Computed values

With DD-r2SCANH with spin-orbit coupling, we obtain for Ba16CuAl6NbSb8S40 (space group P1) a calculated band gap of 1.79 eV. As measured, Mg2SiO4 (forsterite, Pnma) has a band gap of 8.7 eV (300 K, normal-incidence specular reflectance). With DD-r2SCANH, we obtain for Mg2SiO4 (space group Fd-3m) a calculated band gap of 9.19 eV. With r2SCANh, we obtain for LiHf2N3 (space group #12) a calculated band gap of 1.55 eV. With r²SCAN, we obtain for BaYCuTe3 (space group Cmcm) a calculated band gap of 0.83 eV. With r²SCAN, we obtain for ThPtSi (space group I41md) a calculated band gap of 0.00 eV. With evGW0, we obtain for ordered Cs2NiTe2.5S0.5 (space group #1) a calculated band gap of 1.38 eV. Calculations on CaN2 (calcium diazenide) (space group #139) with HSE yield a calculated band gap of 0.84 eV. Calculations on Ba2AcZr3AsO8 (space group #51) with G0W0 with spin-orbit coupling yield a calculated band gap of 2.05 eV. Calculations on NaBiTiO4 (space group Pbcm) with HSE yield a calculated band gap of 3.54 eV. Calculations on La2SeS2 (space group #62) with HSE06+D3 yield a calculated band gap of 1.32 eV. With G0W0 with spin-orbit coupling, we obtain for Bi6SeO12 (space group #148) a calculated band gap of 3.17 eV. In the lab, AgBr (Fm-3m) shows a band gap of 2.8 eV (probably optical gap). With HSE, we obtain for wurtzite silver bromide a calculated band gap of 2.42 eV. Calculations on AlVO4 (aluminum vanadate) (space group #152) with HSE yield a calculated band gap of 5.22 eV. With HSE, we obtain for GdHfTaO6 (space group Pna21) a calculated band gap of 5.99 eV. Calculations on CsCuZrSe2S (space group #63) with HSE yield a calculated band gap of 1.22 eV. Calculations on BaCaSi (space group Pnma) with DD-RSH-CAM with spin-orbit coupling yield a calculated band gap of 0.58 eV. With r²SCAN, we obtain for NdSc4BiSb4 (space group #87) (remark: 4f levels left out) a calculated band gap of 0.00 eV. Calculations on BiCmV6O18 (space group #1) with HSE yield a calculated band gap of 4.00 eV. Calculations on LiCa3GdPd11O16 (space group #8) with r2SCANh yield a calculated band gap of 0.35 eV. With r2SCANh, we obtain for Ag8Cu7Al16RhS32 (space group P-42m) a calculated band gap of 1.81 eV. With HSE, we obtain for La3BiTe3 (space group #161) a calculated band gap of 0.84 eV. With r2SCAN+rVV10, we obtain for Cs3Cu2VWTe8 (space group P-1) (no spin) a calculated band gap of 0.66 eV. With HSE, we obtain for CaMg3Si4O12 (space group #13) a calculated band gap of 6.74 eV. In experiments on ZnS (F-43m), the band gap is 3.84 eV (β, zincblende). Calculations on cubic zinc sulfide with HSE yield a calculated band gap of 3.38 eV.